Simulation summary

Q: What does HSE06+D3 give for hafnium trisulphide (space group P2₁/m, #11) ([100] axis strained by +3%, remaining dimensions unchanged)?
A: The calculated band gap is 1.90 eV.
Experiment gives unstrained HfS3 (ZrSe3 type, P21/m) an optical gap of 1.95 eV (diffuse reflectance spectroscopy).

Task: estimate the HSE06 hybrid DFT result for Zr₂Se (space group P6₃/mmc, #194) (+0.5% (11-20) biaxial strain).
Answer: calculated band gap 0.00 eV

Task: estimate the M06-SX result for ZrHf₂S₂Se₄ (space group P3m1, #156).
Answer: calculated band gap 1.33 eV

Task: estimate the mBEEF result for Rb₂PdHg₂Cl₈ (space group C2/m, #12) (+1.5% shear, axes [010] and [001]).
Answer: calculated band gap 2.21 eV

Q: What does HSE06 hybrid DFT give for HfZrZn (space group P6₃/mmc, #194)?
A: The calculated band gap is 0.00 eV.

Task: estimate the GAM result for tetragonal germanium disulphide (space group I-42d, #122).
Answer: calculated band gap 2.93 eV
In the lab, GeS2 (phase not stated) shows a band gap of 3.4 eV.

Q: What does DD-r2SCANH give for YScIn₂N₄ (space group C2/m, #12)?
A: The calculated band gap is 3.15 eV.

Q: What does HSE06 hybrid DFT give for Zr₄V₂C₃ (space group P31m, #157)?
A: The calculated band gap is 0.00 eV.

Q: What does HISS give for Mg3Cd2ZnSe6 (space group P3m1)?
A: The calculated band gap is 2.51 eV.

Q: What does r2SCAN meta-GGA give for Mg₂CdZn₃O₆ (space group P3m1, #156) (+1.6% (10-10) biaxial strain)?
A: The calculated band gap is 1.76 eV.

Task: estimate the DFT-LDA result for tin monoarsenide (space group P6₃/mmc, #194) (with the lattice vectors of AlAs).
Answer: calculated band gap 0.00 eV

Task: estimate the HLE17 result for HfSnO₄ (space group Cmmm, #65) (-0.5% (001) biaxial strain).
Answer: calculated band gap 2.83 eV

Q: What does DD-r2SCANH give for Mg₂Al₂Se₃Te₂ (space group P-3m1, #164)?
A: The calculated band gap is 3.17 eV.

Task: estimate the HSE06 hybrid DFT result for Rb2HfBr4I2 (space group C2/m) (-2.4% uniaxial strain along [010]).
Answer: calculated band gap 3.87 eV

Task: estimate the HSE06 hybrid DFT result for Rb₄IrO₄ (space group C2/m, #12) (with the lattice vectors of Cs₄IrO₄).
Answer: calculated band gap 2.15 eV

Q: What does DFT (PBEsol) give for Rh₅Cd (space group P4/mmm, #123) ([110] axis strained by +2.4%, remaining dimensions unchanged)?
A: The calculated band gap is 0.00 eV.